Computed values

## β-Ga2O3 (C2/m), S on O's site next to Zn on Ga's site, charge +3, on the Ga site with 6 O at 1.94 to 2.08 Å and the O site with 4 Ga at 1.87 to 2.07 Å, atom: S with 2 O at 1.59 Å, 1 Zn at 2.31 Å and 1 Ga at 2.45 Å, part of the defect
r²SCAN ΔSCF results
remark: such values missed their lab check, which had only other elements
S 2p XPS chemical shift vs. S on the O site (q = 0): 5.69 eV
initial-state S 2p binding-energy shift with respect to the S_O defect with charge 0: 5.42 eV
core-hole screening contribution to the S 2p binding-energy shift with respect to substitutional S_O with charge 0: 0.27 eV

## HCOOH adsorbate on Ir(111) with an existing adlayer of 1.9 C5H4Me per nm², slab area 1.61 × 10⁻¹⁴ cm² per cell
rev-vdW-DF2 results
sum of net atomic Bader charges over the adsorbate: -0.06 e
adsorption-induced work function change: -0.25 eV
highest-frequency harmonic mode of the adsorbate: 2964 1/cm

## a regular Al-O bond near the interface of Al2O3 on 4H-SiC(0001), 1.3 Å into the amorphous Al2O3 from interface 1, the Si face, (0001), of 4H-SiC against Al2O3, total charge 0, reaction: among the atoms of Al-O + HF, a step that breaks O-H and forms O-H
RPBE results
remark: one path at one site in one model; not checked against measurements
energy difference between final and initial states, E_f − E_i: 0.37 eV

## HfO₂(1̄11) (monoclinic, hydroxylated, 2.3 terminal OH + 2.3 bridging OH + 2.3 H₂O per nm²), Cl atom (in Cl3Si; bonded to Si, and to Hf of the surface; one of 2 alike) of reacted SiCl4 (split into Cl3Si (on Hf and O) and Cl (with no bond to the surface)), adsorbate coverage of 0.76 per nm²
r²SCAN ΔSCF on r²SCAN+rVV10 geometries results
remark: not checked against measurements; other products may be lower
E_B(Cl 2p3/2) − E_B(Cl 2p3/2, Cl bonded to Si in SiCl₄ gas): -2.60 eV
initial-state component of the Cl 2p3/2 binding energy shift with respect to Cl bound to Si in gaseous SiCl₄: -1.04 eV
Cl 2p3/2 BE shift due to final-state effects, referenced to Cl bound to Si in SiCl₄ vapor: -1.56 eV

## •N≡Al2Ga dangling bond with an added H, near the interface of Si₃N₄ on polar-face Al₀.₂₅Ga₀.₇₅N, 1.0 Å inside Al₀.₂₅Ga₀.₇₅N from interface 2, Si₃N₄/Al₀.₂₅Ga₀.₇₅N on the (0001̄) N face
r2SCAN results
remark: one site in one model; this method missed its lab check
length of the N-H bond, charge 0: 1.026 Å
harmonic ν(N-H) at charge state 0: 3360 1/cm
anharmonic N-H stretch wavenumber, charge state 0: 3202 1/cm
harmonic N–deuterium stretch wavenumber, q = 0: 2455 1/cm
N-D stretch frequency including anharmonicity, defect charge 0: 2371 1/cm

## single-layer CuScP₂Se₆ with the CuInP₂S₆ structure, relaxed from a polar start, dipole up
LDA results
remark: the same calculation in r2SCAN+rVV10 missed its lab check; it has no polar well
out-of-plane displacement of the mobile cation from the layer midplane, positive upward: -0.007 Å

## product complex of the gas-phase protolysis NbCp(CO)4 + HCl → NbCl(CO)4 + CpH, 2S+1 = 1
r²SCAN-D4//ωB97X-D3(BJ) results
remark: not checked against measurements
H − H(separated reactants) at 298 K: 84.5 kJ mol⁻¹

## an intermediate of the gas-phase ligand exchange MnCp2 + AlCl3 → MnCpCl + AlCpCl2, sextet, with both the old and the new bonds
PW6B95-D3(BJ)//ωB97X-D3(BJ) results
remark: not checked against measurements; a ground state's spin is unsure
H − H(separated reactants) at 298 K: -124.8 kJ mol⁻¹

## anatase polymorph of TiO₂ doped substitutionally with 1 Bi (for Ti) and interstitially with 1 H per 16 formula units, stress-free, lowest-energy arrangement identified
HSE06 on r²SCAN+rVV10 geometries results
remark: the same calculation in r2SCAN+rVV10 missed its lab check; the rutile cell can't hold a distortion that may lower it; these methods wrongly put other TiO2 phases below rutile
energy relative to rutile: -76.2 meV per formula unit

## 4H-silicon carbide (P6₃mc), boron-chlorine pair (BSi–ClC), 4H polytype, charge -1, spin 1/2, on the hexagonal site of C and the quasi-cubic site of Si, about C1 symmetry, nucleus: Si with 3 C at 1.83 to 1.84 Å and 1 Cl at 2.44 Å, with the most spin
HSE06 results
remark: the isotropic part lacks core polarization
²⁹Si Fermi contact term: -107 MHz
anisotropic ²⁹Si hyperfine constant b (A∥ = a + 2b): -41.6 MHz

## cubic ScAl (Pm3̄m), beryllium diffusing by the vacancy mechanism, Sc-site species + V_Sc pair, chemical-potential range cut off by elemental precipitation or spontaneous vacancies, stability against other compounds not imposed
r2SCAN results
remark: this method missed its lab check; the whole cell distorts, so it may depend on the cell's size; may not be converged with the cell's size; an upper bound; diffusion in real samples may be far faster
Sc-rich activation energy for diffusion via equilibrium vacancies: 2.72 eV
Al-rich activation energy for diffusion via equilibrium vacancies: 1.74 eV

## a-InGaZnO₄ at a low density of 4.75 g/cm³, O atom (neighbours Zn at 2.00 Å (which has 4 O), Zn at 2.05 Å (4 O), In at 2.11 Å (6 O), In at 2.15 Å (5 O)), non-defective cell, melt-quench realization 6, spectrum broadened by 1 eV, photon energies calibrated using the experimental ZnO peak
r²SCAN with a full core hole results
remark: not checked against measurements; a learned potential made the glass
cross section at the 1st of 3 maxima in the O K-edge NEXAFS spectrum: 1.17 Mb
peak absorption cross section at the oxygen K edge (2nd peak out of 3): 0.77 Mb
σ_peak (O K-edge XAS, peak 3 of 3): 0.68 Mb

## α-cristobalite SiO₂(101) surface with 4.9 single silanols/nm², etch step (*O)3SiCl + H2O(g) → (*O)2SiCl(OH) + *OH (H2O breaking the Si-O back bond), simulation box with 1.63 nm² in-plane area
rev-vdW-DF2//r²SCAN+rVV10 results
remark: r2SCAN+rVV10 missed its lab check on barriers; a higher saddle may lie on the way
intrinsic activation barrier (referenced to the adsorbed reactants): 1.70 eV

## one Na atom on free-standing pristine monolayer 1H-WSe₂, at 4% biaxial tension, at its adsorption site
r²SCAN+rVV10 results
Bader charge of Na: 0.90 e
shortest Na-Se distance: 2.87 Å

## amorphous indium zinc oxide with an atomic In:Zn ratio of 1:5, O atom (bonded to 1 In and 3 Zn; 3.27 Å from the defect) at an O vacancy holding one H (charge -1; as H on metal; the missing O was bonded to 2 In and 1 Zn; nearest metals In at 1.7 Å, Zn at 1.8 Å, In at 2.6 Å, Zn at 2.8 Å and In at 3.0 Å)
LAK on r²SCAN geometries results
remark: such values missed their lab check; a learned potential made the glass; it may ionize in a larger cell; metals trap two of the electrons, and in HSE06 such forms are almost never as stable as charge +1
oxygen-17 quadrupolar coupling C_Q: 1.54 MHz

## CuAu-I ordered In₀.₅Ga₀.₅As, silver at the gallium position (AgGa), In and Ga in alternate (001) planes (the real alloy is mostly random), charge 0, atom: As with 1 Ga at 2.42 Å, 1 Ag at 2.56 Å and 2 In at 2.61 Å, 2.6 Å from the defect
r2SCAN results
remark: the ground state's spin is unsure
ground-state q_Bader(As): -0.60 e
change in As Bader charge relative to the perfect crystal: 0.09 e

## V_PF complex close to the Al₂O₃/InP(001) (In-terminated) interface, d = 2.0 Å into InP, measured from interface 1 (Al₂O₃ on the upper, cation-terminated (001) face of InP)
HSE06 results
remark: one site in one model
total spin magnetic moment (q = -2): 0.00 Bohr magnetons
F–In bond length, the shortest bond of the F atom, in charge state -2: 2.129 Å
IAO charge on the fluorine atom (q = -2): -0.56 e

## a-InGaZnO (In:Ga:Zn = 1:4:1), In atom (bonded to 5 O; 3.76 Å from the defect) at interstitial H (charge -1; as H on metal; nearest metals Ga at 1.7 Å, Ga at 1.8 Å, Ga at 2.7 Å, Ga at 2.9 Å and Zn at 3.2 Å)
r2SCAN results
remark: not checked against measurements; a learned potential made the glass; usually not the lowest form at this charge; without the cell's charged background, about 0.2 eV higher per unit of positive charge; with the core hole its sign may differ
In 1s binding energy shift in the initial-state approximation, relative to the In mean in the pristine film: 0.00 eV
initial-state indium 1s core-electron binding energy minus that of the same atom without the defect: -0.04 eV

## a-InGaZnO (In:Ga:Zn = 2:1:3), O atom (neighbours Zn at 1.94 Å (which has 5 O), In at 1.98 Å (6 O), In at 2.03 Å (6 O); 2.8 Å from the defect) at interstitial H (charge -1; as H on metal; nearest metals Ga at 1.6 Å, Zn at 1.9 Å, Zn at 3.1 Å, In at 3.2 Å and In at 3.3 Å)
r2SCAN results
remark: such values missed their lab check; a learned potential made the glass; usually not the lowest form at this charge; includes a lasting rearrangement of the glass
oxygen-17 quadrupolar coupling C_Q: 4.42 MHz
η (EFG): 0.36

## single Zr adatom on 1L-MoSe₂
transition-state theory on PBEsol with r²SCAN+rVV10's prefactor results
remark: the same calculation in r2SCAN+rVV10 missed its lab check on barriers; a closer site of lower spin may have been missed; the adatom is metastable, as it's lower once it enters or rearranges the surface
site-to-site jump frequency per path along the easiest direction at 25 °C: 41 s⁻¹
site-to-site jump frequency per path along the easiest direction at 100 °C: 7800 s⁻¹
site-to-site jump frequency per path along the easiest direction at 250 °C: 3.1e+06 s⁻¹
site-to-site jump frequency per path along the easiest direction at 400 °C: 8.6e+07 s⁻¹

## O vacancy with added H near the interface of SiO₂ on Si₀.₇₅Ge₀.₂₅(001) strained to Si, 0.4 Å from interface 1 on the amorphous SiO₂ side
HISS results
remark: one site in one model; not checked against measurements
binding energy of H relative to a free H atom (positive if bound), charge state +1 before and after binding: 4.58 eV
binding energy relative to an isolated H atom (positive if bound) with the Fermi level at the valence band maximum of Si₀.₇₅Ge₀.₂₅: 1.98 eV

## the reaction SiF* → F* + Si* on Si-terminated HfSi(210) (axes b < c < a)
optB88-vdW//rev-vdW-DF2 results
remark: not checked against measurements
reaction energy at infinite separation of the adsorbed species: -0.58 eV

## rhombohedral alumina (R3̄c), cleavage along a (011̄2) plane decorated with H interstitials, corundum phase, H areal density 4.1 nm⁻² or 1 per in-plane primitive cell, neutral supercell, cut across a 1.35 Å interlayer spacing, O termination on both sides
r2SCAN results
maximum local magnetic moment at a rigid opening of 0.25 Å: 0.36 Bohr magnetons
maximum local magnetic moment at a rigid opening of 0.39 Å: 0.35 Bohr magnetons
maximum local magnetic moment at a rigid opening of 0.45 Å: 0.35 Bohr magnetons
maximum local magnetic moment at a rigid opening of 0.65 Å: 0.33 Bohr magnetons
maximum local magnetic moment at a rigid opening of 0.9 Å: 0.32 Bohr magnetons
maximum local magnetic moment at a rigid opening of 1.4 Å: 0.30 Bohr magnetons

## monoclinic zirconia, lead at the zirconium position (PbZr), charge -1, spin 1/2, about C1 symmetry, nucleus: Zr with 7 O at 2.00 to 2.28 Å, 3.95 Å from the atom with the most spin
r²SCAN on HSE06 geometries results
remark: this charge is never the stable one; the isotropic part lacks core polarization; in a test radical the isotropic part was over 25% off the all-electron value
⁹¹Zr anisotropic hyperfine coupling constant b (A∥ = a + 2b): -1.05 MHz